{"formula": "bare Cu(111)", "case": "reaction [C4H7O2]* + Ru(EtCp)2 → EtCp* + [C4H7O2]Ru(EtCp)* (Ru(EtCp)2 = bis(ethylcyclopentadienyl)ruthenium) at a full inhibitor layer of butanoic acid (bound by nPrCOOH → C4H7O2* + ½ H2; 6.1 per nm²), less one molecule per cell,, 1.48 nm² cell, gas at 10 Pa", "xc": "transition-state theory on rev-vdW-DF2//r2SCAN+rVV10", "remark": "not checked against measurements; a surface atom is drawn up, over an unknown barrier; from a constrained structure, not a true saddle; with estimated vibrations", "log10 of the first-order rate constant for reaction of the adsorbed species, in s⁻¹, at 250 °C": -41.3}
{"formula": "clean W(110)", "case": "reaction [C8H20NSi]* + Hf(NMe2)4 → NMe2* + [C8H20NSi]Hf(NMe2)3* (Hf(NMe2)4 = tetrakis(dimethylamido)hafnium) at a full inhibitor layer of (tert-butyl)(dimethylamino)dimethylsilane (bound by SiMe2(tBu)(NMe2) → SiC8H20N* + ½ H2; 2.0 per nm²), 1.48 nm² cell, gas at 10 Pa", "xc": "transition-state theory on rev-vdW-DF2//r2SCAN+rVV10", "remark": "not checked against measurements; from a constrained structure, not a true saddle; with estimated vibrations", "log10 of the first-order rate constant for reaction of the adsorbed species, in s⁻¹, at 250 °C": -31.0}
{"formula": "OH-terminated amorphous HfO₂ (6.7 OH nm⁻²)", "case": "reaction HfCl4 → HfCl3* + Cl* at a full inhibitor layer of methanethiol (bound by MeSH + OH* → CH3S* + H2O; 3.3 per nm²), 1.19 nm² cell, gas at 10 Pa", "xc": "transition-state theory on HSE06-D3(BJ)//r2SCAN+rVV10", "remark": "not checked against measurements; from a constrained structure, not a true saddle; one patch of a glass that a learned potential made; the constraint may raise the top; with estimated vibrations", "log10 of the first-order rate constant for reaction of the adsorbed species, in s⁻¹, at 250 °C": 4.0}
{"formula": "OH-terminated amorphous SiO₂ (4.1 OH nm⁻²)", "case": "reaction O-[C6H15Si]* + HfCl4 → O-HfCl3* + [C6H15Si]Cl at a full inhibitor layer of (tert-butyl)(dimethylamino)dimethylsilane (bound by SiMe2(tBu)(NMe2) + H* → SiC6H15* + C2H7N; 2.1 per nm²), less one molecule per cell,, 1.45 nm² cell, gas at 10 Pa", "xc": "transition-state theory on ωB97M-V//r2SCAN+rVV10", "remark": "not checked against measurements; one patch of a glass that a learned potential made; the slab has a lower form; with estimated vibrations", "log10 of the first-order rate constant for reaction of the adsorbed species, in s⁻¹, at 250 °C": -8.7}
{"formula": "clean Ru(0001)", "case": "reaction RuO4 → RuO4* (between the inhibitors) at a full inhibitor layer of 1-octanethiol (bound by OctSH → C8H17S* + ½ H2; 5.7 per nm²), 1.57 nm² cell, gas at 10 Pa", "xc": "transition-state theory on rev-vdW-DF2//r2SCAN+rVV10", "remark": "not checked against measurements; from a constrained structure, not a true saddle; the adsorbed precursor is ionized, so this holds only at about one per cell; the inhibitors move aside, over an unknown barrier; the top may be a constrained point on the way into the layer; with estimated vibrations", "log10 of the first-order rate constant for reaction of the adsorbed species, in s⁻¹, at 250 °C": 2.3}
{"formula": "clean TiN(100)", "case": "reaction [C6H5O3P]H* + Ru(EtCp)2 → [C6H5O3P]Ru(EtCp)* + EtCpH (Ru(EtCp)2 = bis(ethylcyclopentadienyl)ruthenium) at a full inhibitor layer of phenylphosphonic acid (bound by PhPO3H2 → PC6H6O3* + ½ H2; 4.5 per nm²), 1.78 nm² cell, gas at 10 Pa", "xc": "transition-state theory on optB88-vdW//r2SCAN+rVV10", "remark": "not checked against measurements; from a constrained structure, not a true saddle; its electronic state is in doubt; with estimated vibrations", "log10 of the first-order rate constant for reaction of the adsorbed species, in s⁻¹, at 250 °C": -54.8}